Task: estimate the rev-vdW-DF2 result for NO on Rh(111) in the presence of preadsorbed acac (1.9 ligands/nm²) (1.57 nm² cell, acac: acetylacetonate) (remark: this method missed its lab check on clean surfaces).
Answer: adsorption energy (negative if bound) -2.75 eV

Q: What does ωB97M-V//r2SCAN+rVV10 give for SiH3(NMe2) adsorbed on α-quartz SiO2(0001) with 9.7 F per nm² (intact molecule, surface coverage 0.70 nm^-2) (remark: not checked against measurements)?
A: The adsorption energy (negative if bound) is -0.34 eV.

Q: What does r2SCAN+rVV10 give for MoCl5/hydroxylated bixbyite Y2O3(111), bridging OH density 3.1 nm⁻² (intact molecule, surface coverage 0.52 nm^-2) (remark: not checked against measurements; at best metastable, as a reacted form is lower in r2SCAN+rVV10; a bond of the surface opens)?
A: The adsorption energy (negative if bound) is -3.99 eV.

Task: estimate the HSE06-D3//r2SCAN+rVV10 result for H2Se precursor or reactant on an unpassivated monoclinic ZrO2(-111) surface (intact molecule, surface coverage 0.75 nm^-2) (remark: not checked against measurements; at best metastable, as a reacted form is lower in r2SCAN+rVV10).
Answer: adsorption energy (negative if bound) -0.75 eV

Task: estimate the r2SCAN+rVV10//rev-vdW-DF2 result for Cl(ads) on tetragonal WSi2(112) with Si termination and 14.5 F(ads) per nm² already present (slab cell with a surface area of 1.24 nm²) (remark: the same calculation in rev-vdW-DF2 missed its lab check on clean surfaces; the surface itself rearranges; the layer rearranges into a lower form than its reference; the layer has a lower arrangement that the search missed; may include a further rebuilding of the surface).
Answer: adsorption energy (negative if bound) -2.84 eV

Q: What does rev-vdW-DF2 give for CO on Ni-terminated δ-Ni2Si(100) (b < a < c setting) with 15.3 Si nm⁻² preadsorbed (slab cell with a surface area of 1.05 nm²) (remark: this method missed its lab check on clean surfaces; the surface itself rearranges)?
A: The adsorption energy (negative if bound) is -0.70 eV and the change in adsorption energy from the clean surface (positive if weaker) is 1.14 eV.

Q: What does r2SCAN+rVV10//rev-vdW-DF2 give for adsorbed Ni(PF3)4 on NiAl(110) (mixed Al/Ni termination, CH3CH(CH2)CH3 precoverage 1.8 nm⁻²) (slab cell with a surface area of 1.64 nm²) (remark: the same calculation in rev-vdW-DF2 missed its lab check on clean surfaces)?
A: The adsorption energy (negative if bound) is -0.73 eV and the change in adsorption energy from the clean surface (positive if weaker) is -0.21 eV.

Task: estimate the r2SCAN+rVV10//rev-vdW-DF2 result for SiH2I2 on CoSi2(111) with Si termination and an Co precoverage of 5.4 per nm² (slab cell with a surface area of 1.12 nm²) (remark: the same calculation in rev-vdW-DF2 missed its lab check on clean surfaces; may include the slab's own magnetism; an adsorbed state may be short-lived; it may split as it lands).
Answer: adsorption energy (negative if bound) -2.98 eV

Q: What does RPBE//rev-vdW-DF2 give for Ru(CO)5 adsorbed on Al-terminated RuAl(100) precovered with 22.3 Ru per nm² (1.61 nm² cell) (remark: the same calculation in rev-vdW-DF2 missed its lab check on clean surfaces; the program warned about an electronic state; an adsorbed state may be short-lived; it may split as it lands; the search may have missed a lower arrangement of the layer)?
A: The adsorption energy (negative if bound) is -4.15 eV and the change in adsorption energy from the clean surface (positive if weaker) is -3.74 eV.

Q: What does optB88-vdW//rev-vdW-DF2 give for MoOCl3 adsorbed on the Mo(110) surface precovered with 7.1 × 10^14 CH3/cm² (slab cell with a surface area of 1.12 nm²) (remark: the same calculation in rev-vdW-DF2 missed its lab check on clean surfaces; the layer rearranges into a higher form than its reference, and a lower one may exist)?
A: The adsorption energy (negative if bound) is -2.67 eV.

Task: estimate the r2SCAN+rVV10 result for Sn(NMe2)4 adsorbed on bare monoclinic HfO2(001) (coverage 0.95 per nm², intact) (remark: not checked against measurements; the clean slab may have lower forms).
Answer: adsorption energy (negative if bound) -4.40 eV

Task: estimate the r2SCAN+rVV10//rev-vdW-DF2 result for Ir(CH2CHCH2)3 adsorbed on the Ir(111) surface precovered with 1.9 × 10^14 CH2CHCH2/cm² (slab cell with a surface area of 1.61 nm²) (remark: the same calculation in rev-vdW-DF2 missed its lab check on clean surfaces).
Answer: adsorption energy (negative if bound) -1.41 eV

Task: estimate the RPBE//rev-vdW-DF2 result for Al(CH3)2Cl adsorbed on Al/Rh-terminated RhAl(110) precovered with 7.9 CH3 per nm² (1.01 nm² cell) (remark: the same calculation in rev-vdW-DF2 missed its lab check on clean surfaces).
Answer: adsorption energy (negative if bound) 0.16 eV

Task: estimate the rev-vdW-DF2//r2SCAN+rVV10 result for W(NtBu)2(NMe2)2 adsorbed on a free monolayer of WS2 (coverage 0.72 per nm², intact) (remark: not checked against measurements).
Answer: adsorption energy (negative if bound) -0.80 eV

Task: estimate the ωB97M-V//r2SCAN+rVV10 result for Si2H6 on a Ge(100)-(2×1) slab whose dimers each hold one OH and one H, with all OH on the same side of the row (intact molecule, surface coverage 0.78 nm^-2) (remark: not checked against measurements; at best metastable, as a reacted form is lower in r2SCAN+rVV10).
Answer: adsorption energy (negative if bound) -0.57 eV

Q: What does RPBE//rev-vdW-DF2 give for TaF5* on Al-terminated Al3Ta(110) precovered with 17.2 Al*/nm² (slab cell with a surface area of 1.4 nm²) (remark: the same calculation in rev-vdW-DF2 missed its lab check on clean surfaces)?
A: The adsorption energy (negative if bound) is 0.11 eV and the change in adsorption energy from the clean surface (positive if weaker) is 0.99 eV.

Task: estimate the optB88-vdW//rev-vdW-DF2 result for PF3 adsorbed on Si-terminated Mo5Si3(110) (remark: the same calculation in rev-vdW-DF2 missed its lab check).
Answer: adsorption energy (negative if bound) -1.23 eV and formation energy (against HF(g), PH3(g) and H2(g)) -2.77 eV

Q: What does RPBE//rev-vdW-DF2 give for RhCl(CO)2 adsorbed on Si-terminated RhSi(011) (MnP type, axes b < a < c) carrying 12.6 preadsorbed H per nm² (slab cell with a surface area of 1.58 nm²) (remark: the same calculation in rev-vdW-DF2 missed its lab check on clean surfaces; the layer rearranges into a higher form than its reference, and a lower one may exist; it may split as it lands)?
A: The adsorption energy (negative if bound) is -1.07 eV and the change in adsorption energy from the clean surface (positive if weaker) is 0.93 eV.

Q: What does optB88-vdW//rev-vdW-DF2 give for CH3OH adsorbed on Ru(0001) with an O precoverage of 5.9 nm⁻² (slab cell with a surface area of 1.02 nm²) (remark: the same calculation in rev-vdW-DF2 missed its lab check on clean surfaces)?
A: The adsorption energy (negative if bound) is -1.08 eV and the change in adsorption energy from the clean surface (positive if weaker) is -0.30 eV.

Task: estimate the optB88-vdW//rev-vdW-DF2 result for IrCl3 adsorbed on Si-terminated IrSi(011) (b < a < c) precovered with 19.1 Ir nm⁻² (slab cell with a surface area of 1.57 nm²) (remark: the same calculation in rev-vdW-DF2 missed its lab check on clean surfaces; the surface itself rearranges; an adsorbed state may be short-lived; it may split as it lands).
Answer: adsorption energy (negative if bound) -5.99 eV

Task: estimate the r2SCAN+rVV10 result for Ta(NMe2)5 adsorbed on hydroxylated wurtzite ZnO(10-10), with 3.0 terminal OH, 3.0 bridging OH and 3.0 H2O per nm² (intact molecule, surface coverage 0.75 nm^-2) (remark: not checked against measurements; the gap nearly closes, so it's sensitive to the cell and method; at best metastable, as a reacted form is lower in r2SCAN+rVV10).
Answer: adsorption energy (negative if bound) -1.10 eV

Q: What does rev-vdW-DF2//r2SCAN+rVV10 give for GeH4 adsorbed on Si(111), with one CH3 on each top Si atom (coverage 0.87 per nm², intact) (remark: not checked against measurements)?
A: The adsorption energy (negative if bound) is -0.14 eV.

Task: estimate the rev-vdW-DF2 result for adsorbed N2 on bare Al(111) (intact molecule, surface coverage 0.91 nm^-2) (remark: the same calculation in r2SCAN+rVV10 missed its lab check).
Answer: adsorption energy (negative if bound) -0.08 eV

Task: estimate the r2SCAN+rVV10//rev-vdW-DF2 result for Ni(dmap)2 adsorbed on Ni/Si-terminated NiSi(111) precovered with 1.3 dmap per nm² (1.54 nm² cell, dmap: 1-dimethylamino-2-propoxide) (remark: the same calculation in rev-vdW-DF2 missed its lab check on clean surfaces).
Answer: adsorption energy (negative if bound) -4.50 eV